Task: estimate the TASK result for a sheet of Sn4PtS9Se [Cm] (2 layers) (remark: doubtful).
Answer: electron affinity 4.85 eV

Task: estimate the vdW-DF-cx result for the (11-20) surface of BaIrAlO6 [P312] (10.1 Å film).
Answer: electron affinity 5.62 eV

Task: estimate the mBEEF result for a freestanding sheet of Ga8Te3Se5 (remark: doubtful).
Answer: electron affinity 4.13 eV

Q: What does HSE06 hybrid DFT give for the (11-20) surface of Ge9C [R3m] (3.9 Å film)?
A: The electron affinity is 4.21 eV.

Q: What does HSE06 hybrid DFT give for the (001) facet of Bi2Ba5O2 [#12] (thickness t = 15.5 Å)?
A: The electron affinity is 1.81 eV.

Q: What does HSE12 give for the (001) surface of NaAsS2 [C2/c] (5.5 Å film)?
A: The electron affinity is 3.61 eV.

Task: estimate the DFT (PBEsol) result for the (010) facet of CdUO4 [#65] (thickness t = 14.1 Å).
Answer: electron affinity 4.88 eV

Q: What does optB86b-vdW give for the (010) surface of SrSiO3 [Pna21] (22.5 Å film)?
A: The electron affinity is 1.94 eV.

Q: What does HSE12s give for N substituting for O (1-fold site) in a sheet of ZrW2O8 (1 in 24) (remark: doubtful: the cell isn't fully relaxed)?
A: The electron affinity is 6.53 eV.

Q: What does DFT (PBEsol) give for the (010) surface of CaZrO3 [Cmcm] (10.3 Å film)?
A: The electron affinity is 1.29 eV.

Task: estimate the r2SCAN meta-GGA result for the (100) facet of SnPb4Se5 [#71] (thickness t = 8.6 Å).
Answer: electron affinity 3.44 eV

Q: What does DFT (PBEsol) give for the (100) facet of Zn3MgO4 [#139] (thickness t = 8.5 Å)?
A: The electron affinity is 3.77 eV.

Q: What does SCAN+rVV10 give for the (10-11) surface of Ba2SeH2 [P-3m1] (10.4 Å film)?
A: The electron affinity is 0.61 eV.

Q: What does DFT (PBEsol) give for the (100) facet of Al2In3P4As [#5] (thickness t = 18.2 Å)?
A: The electron affinity is 3.96 eV.

Q: What does TM give for the (11-20) facet of SnPbK2As2 [#156] (thickness t = 10.5 Å)?
A: The electron affinity is 2.95 eV.

Task: estimate the DFT-LDA result for a freestanding sheet of Te2As2S [#166] (2-layer).
Answer: electron affinity 4.14 eV